{"compound": "MoSn2Se6", "space_group": "C2/m, No. 12", "method": "HSE", "largest local spin magnetic moment μ_spin [μ_B]": 1.706}
{"compound": "MgCrF6", "space_group": "R-3, No. 148", "method": "PBEsol+SOC", "calculated bandgap [eV]": 0.00}
{"compound": "VB4", "space_group": "Immm, No. 71", "method": "PET-OMat-S (machine-learned potential)", "G_VRH [GPa]": 238.2, "E_Hill [GPa]": 542.3, "Poisson's ratio from the Hill-averaged bulk and shear moduli": 0.138, "longitudinal sound speed in the polycrystalline material [km/s]": 11.96, "vt (polycrystal) [km/s]": 7.753, "Debye temperature from elastic wave velocities [K]": 1272}
{"compound": "LaMgNi2Ga2", "space_group": "P-3m1, No. 164", "system": "pressure: 9 GPa", "method": "HSE", "remark": "without LO-TO splitting", "highest Γ-point phonon frequency [1/cm]": 341}